DFT results

We ran DD-RSH-CAM on HfRb2ClBr5 in I4mm and found that its computed smallest direct gap is 5.989 eV.
We ran GGA-PBEsol on InSc2N3 in P-3m1 (ε_biax = -1.2% in the (0001) plane) and found that its computed smallest direct gap is 1.962 eV.
When Al2GaB2As5 in R3m is calculated with GGA-PBEsol, the computed smallest direct gap is 0.219 eV.
When TeS2 in R-3m is calculated with HSE06+D3, the computed smallest direct gap is 1.105 eV.